Formula	Symmetry	Method	Reflectance (450 nm) [%]	Reflectance (550 nm) [%]	Reflectance (633 nm) [%]	Reflectance (650 nm) [%]
Y2Ni3Zn	P63/mmc	DFT (r2SCAN)	57	64	65	65
La3CoBi	Pm-3m	r2SCAN+rVV10	46	45	41	40
Sc3Ru2PdGa3	P-62m	DFT (r2SCAN)	52	51	47	48
CaY2Cu2Al7	R-3m	DFT (r2SCAN)	58	60	59	60
Sc2Ge	P4/nmm	DFT (r2SCAN)	51	52	51	50
Ca2FeO4	I4/mmm	r2SCAN+U	27	16	12	11
CaAu8In2	C2/m	DFT (r2SCAN)	72	77	78	78
Sr3MgZn	Cmcm	DFT (r2SCAN)	52	53	66	69
ordered Nb3In0.5Al0.5	Pm-3	DFT (r2SCAN)	58	56	60	60
LaSn2Se4	Cmcm	r2SCAN+rVV10	42	44	40	39
CaCu3Zn2	P6/mmm	DFT (r2SCAN)	60	73	82	82
Ag4Zn3	P6/mmm	DFT (r2SCAN)	71	72	73	72
LaY3Se4	Pm-3m	r2SCAN+rVV10	18	44	68	70
YPtSn3	Cmmm	DFT (r2SCAN)	53	56	56	56
BaHgSn	P6_3/mmc	DFT (r2SCAN)	40	44	54	54
Sc2Rh2Ga3	C2/m	DFT (r2SCAN)	45	45	51	53
Ca4Ga3	R-3m	DFT (r2SCAN)	61	61	62	62
ordered CaIr2Sn0.5Ge1.5	P-4m2	DFT (r2SCAN)	50	52	59	60
MgIrCuAl	F-43m	DFT (r2SCAN)	42	55	69	70
tetragonal V5Si3	-	DFT (r2SCAN)	50	52	54	54
TiFePtAl	F-43m	DFT (r2SCAN)	54	47	49	49
La2AgAuGe2	P-6m2	DFT (r2SCAN)	43	43	47	49
LiHfSnS4	Imma	DFT (r2SCAN)	22	28	28	27
Ta2TeSe2	P2_1/m	DFT (r2SCAN)	38	36	34	34
Y3Au2Ga9	Immm	DFT (r2SCAN)	59	61	60	59
Ru3PdAl4	Pmmm	DFT (r2SCAN)	45	43	42	41
La4BiTe2S	P2/m	r2SCAN+rVV10	29	25	22	22
Li2PdGa	F-43m	DFT (r2SCAN)	58	83	89	90
La8Cu2Al	C2/m	DFT (r2SCAN)	64	67	67	67
Y6SnGe2S3	C2/m	DFT (r2SCAN)	34	37	35	36
AuAlSe2	P2_1/m	r2SCAN+rVV10	21	19	20	20
Sc2TiRh3	Cmmm	DFT (r2SCAN)	39	43	49	51